Simulation summary

LaNi$_9$Ge$_2$ (I4$_1$/amd) / DFT (r2SCAN) / ε″ (interband, 0.5 eV): 87 / ε″ (interband, 0.75 eV): 74 / ε″ (interband, 1 eV): 58 / ε″ (interband, 1.25 eV): 46 / ε″ (interband, 1.5 eV): 36 / ε″ (interband, 2 eV): 21
CuAu$_2$Br$_6$ (P2$_1$/c) / r2SCAN+rVV10 / ΔE$_f$: -0.22 eV/atom